| crystal | symmetry | theory | bulk modulus [GPa] |
|---|---|---|---|
| tetragonal PdAl₄Si | P4/mmm, No. 123 | HSE | 102 |